[PET-OMAD-S (machine-learned potential)] As3Ba2Mg4Sb (space group Cm): shear modulus (Hill average) = 29.44 GPa, Young's modulus (Hill average) = 71.77 GPa, highest zone-centre vibration of the computed cell = 279.9 cm⁻¹, energy of mixing from BaMg2Sb2 and BaMg2As2 in the P-3m1 structure = 11.74 meV/atom, Poisson's ratio (Hill average) = 0.219, longitudinal speed of sound in a polycrystal = 4.363 km/s
[PET-OMAD-S (machine-learned potential)] delta′-LiAl3 (space group Pm-3m): shear modulus (Hill average) = 41.89 GPa, Young's modulus (Hill average) = 101.8 GPa, elastic constant C11 = 113.9 GPa, elastic constant C12 = 32.53 GPa, elastic constant C44 = 42.73 GPa, Poisson's ratio (Hill average) = 0.215
[PET-OMAD-S (machine-learned potential)] CaSr3 (space group Pm-3m): shear modulus (Hill average) = 6.99 GPa, Young's modulus (Hill average) = 17.77 GPa, highest zone-centre vibration of the computed cell = 124.3 cm⁻¹, energy of mixing from Ca and Sr in the Fm-3m structure = 8.792 meV/atom, Poisson's ratio (Hill average) = 0.271
[PET-MAD-S 1.6 (machine-learned potential)] C2HfSi (space group P-4m2): shear modulus (Hill average) = 61.87 GPa, Young's modulus (Hill average) = 165.6 GPa, elastic constant C11 = 307.1 GPa, elastic constant C12 = 83.18 GPa, elastic constant C13 = 140.8 GPa, elastic constant C33 = 200.2 GPa
[PET-OMAD-S (machine-learned potential)] CuRh3 (space group Pm-3m): shear modulus (Hill average) = 102.8 GPa, Young's modulus (Hill average) = 270.9 GPa, highest zone-centre vibration of the computed cell = 229.6 cm⁻¹, energy of mixing from Rh and Cu in the Fm-3m structure = 111.6 meV/atom, Poisson's ratio (Hill average) = 0.317, longitudinal speed of sound in a polycrystal = 5.701 km/s
[GFN1-xTB (tight binding)] AlGaInP3 (space group P3m1): shear modulus (Hill average) = 33.18 GPa, Young's modulus (Hill average) = 86.08 GPa, elastic constant C11 = 118.5 GPa, elastic constant C12 = 47.23 GPa, elastic constant C13 = 42.54 GPa, elastic constant C33 = 134.7 GPa
[SevenNet-0 (machine-learned potential)] C3Nb2W2 (space group I4/mmm): shear modulus (Hill average) = 76.78 GPa, Young's modulus (Hill average) = 213.4 GPa, elastic constant C11 = 556.1 GPa, elastic constant C12 = 237.6 GPa, elastic constant C13 = 221.9 GPa, elastic constant C33 = 443.4 GPa
[PET-OMAD-S (machine-learned potential)] L21 GaNi2Ti: shear modulus (Hill average) = 50.27 GPa, Young's modulus (Hill average) = 137.2 GPa, elastic constant C11 = 194.4 GPa, elastic constant C12 = 156.9 GPa, elastic constant C44 = 94.89 GPa, Poisson's ratio (Hill average) = 0.365
[PBE+D3(BJ)] 2H-tin disulfide (space group P-3m1), +1% (0001) biaxial strain: shear modulus (Hill average) = 22.70 GPa, Young's modulus (Hill average) = 55.72 GPa, elastic constant C11 = 118.4 GPa, elastic constant C12 = 30.06 GPa, elastic constant C13 = 13.76 GPa
[DFT (PBEsol)] cesium sodium bismuth chloride (space group Fm-3m): shear modulus (Hill average) = 10.18 GPa, Young's modulus (Hill average) = 26.08 GPa, elastic constant C11 = 41.95 GPa, elastic constant C12 = 8.82 GPa, elastic constant C44 = 7.27 GPa
[DFT (PBEsol)] rock salt magnesium sulfide (space group Fm-3m), +1.5% uniaxial strain parallel to [110]: shear modulus (Hill average) = 53.62 GPa, Young's modulus (Hill average) = 130.1 GPa, energy relative to the unstrained cell = 1.538 meV/atom, uniaxial stress, positive in tension = 1.919 GPa, Poisson's ratio (Hill average) = 0.213
[rev-vdW-DF2] rock-salt BaTe (space group Fm-3m): shear modulus (Hill average) = 17.69 GPa, Young's modulus (Hill average) = 44.46 GPa, elastic constant C11 = 75.74 GPa, elastic constant C12 = 7.80 GPa, elastic constant C44 = 11.07 GPa
[PET-MAD-S 1.6 (machine-learned potential)] TiC (space group Fm-3m), on the lattice of ZrC: shear modulus (Hill average) = 88.14 GPa, Young's modulus (Hill average) = 207.4 GPa, elastic constant C11 = 151.4 GPa, elastic constant C12 = 84.45 GPa, elastic constant C44 = 164.7 GPa, Poisson's ratio (Hill average) = 0.176 [measured: unstrained TiC (cubic, Fm-3m): Young's modulus 460 GPa; unstrained TiC (face centered cubic, Fm-3m): shear modulus 186 GPa, Poisson's ratio 0.19]
[DFT (PBEsol)] BaSrAl8 (space group Cmmm): shear modulus (Hill average) = 28.02 GPa, Young's modulus (Hill average) = 72.07 GPa, highest zone-centre vibration of the computed cell = 362.4 cm⁻¹, energy of mixing from SrAl4 and BaAl4 in the I4/mmm structure = 1.362 meV/atom, Poisson's ratio (Hill average) = 0.286, longitudinal speed of sound in a polycrystal = 5.346 km/s
[PET-OMAD-S (machine-learned potential)] 2H-AgGaO2 (space group P63/mmc): shear modulus (Hill average) = 45.59 GPa, Young's modulus (Hill average) = 124.0 GPa, elastic constant C11 = 232.7 GPa, elastic constant C12 = 84.99 GPa, elastic constant C13 = 77.98 GPa, elastic constant C33 = 418.6 GPa
[PET-OMAD-S (machine-learned potential)] GaN3Sc2 (space group I4/mmm): shear modulus (Hill average) = 148.5 GPa, Young's modulus (Hill average) = 358.5 GPa, elastic constant C11 = 408.7 GPa, elastic constant C12 = 58.41 GPa, elastic constant C13 = 136.2 GPa, elastic constant C33 = 360.3 GPa
[PET-OMat-S (machine-learned potential)] B2 BePd (space group Pm-3m): shear modulus (Hill average) = 61.07 GPa, Young's modulus (Hill average) = 163.7 GPa, elastic constant C11 = 225.2 GPa, elastic constant C12 = 143.7 GPa, elastic constant C44 = 80.15 GPa, Poisson's ratio (Hill average) = 0.340
[PET-OMAD-S (machine-learned potential)] rock salt zirconium monoboride (space group Fm-3m): shear modulus (Hill average) = 81.23 GPa, Young's modulus (Hill average) = 203.2 GPa, elastic constant C11 = 336.4 GPa, elastic constant C12 = 35.50 GPa, elastic constant C44 = 52.37 GPa, Poisson's ratio (Hill average) = 0.251
[DFT (PBEsol)] halite (sodium chloride): shear modulus (Hill average) = 15.26 GPa, Young's modulus (Hill average) = 38.28 GPa, elastic constant C11 = 55.22 GPa, elastic constant C12 = 11.33 GPa, elastic constant C44 = 11.92 GPa, Poisson's ratio (Hill average) = 0.254 [measured: shear modulus 15 GPa (300 K), Young's modulus 40.1 GPa, C11 49 GPa (rock-salt, 298 K), C12 12.3 GPa (adiabatic), C44 12.8 GPa (halite, single crystal, 298 K), Poisson's ratio 0.249 (NaCl type, polycrystal, Voigt average from single-crystal elastic constants)]
[PET-OMAD-S (machine-learned potential)] hexagonal Laves phase Os2Sc: shear modulus (Hill average) = 66.72 GPa, Young's modulus (Hill average) = 183.1 GPa, elastic constant C11 = 342.6 GPa, elastic constant C12 = 191.2 GPa, elastic constant C13 = 191.2 GPa, elastic constant C33 = 313.6 GPa
[DFT (PBEsol)] OSeZn2 (space group P-4m2): shear modulus (Hill average) = 29.87 GPa, Young's modulus (Hill average) = 80.90 GPa, highest zone-centre vibration of the computed cell = 388.3 cm⁻¹, Poisson's ratio (Hill average) = 0.354, longitudinal speed of sound in a polycrystal = 4.821 km/s, transverse speed of sound in a polycrystal = 2.290 km/s
[PET-OMAD-S (machine-learned potential)] CsLi3F4 (space group Pm-3m): shear modulus (Hill average) = 19.38 GPa, Young's modulus (Hill average) = 49.97 GPa, highest zone-centre vibration of the computed cell = 399.2 cm⁻¹, Poisson's ratio (Hill average) = 0.289, longitudinal speed of sound in a polycrystal = 4.728 km/s, transverse speed of sound in a polycrystal = 2.575 km/s
[PET-MAD-S 1.6 (machine-learned potential)] HfMo3N4 (space group P-6m2): shear modulus (Hill average) = 143.8 GPa, Young's modulus (Hill average) = 365.8 GPa, elastic constant C11 = 460.6 GPa, elastic constant C12 = 190.7 GPa, elastic constant C13 = 149.2 GPa, elastic constant C33 = 510.2 GPa
[DFT (PBEsol)] BeZnSeTe (space group R3m): shear modulus (Hill average) = 34.45 GPa, Young's modulus (Hill average) = 87.50 GPa, elastic constant C11 = 114.9 GPa, elastic constant C12 = 39.44 GPa, elastic constant C13 = 33.64 GPa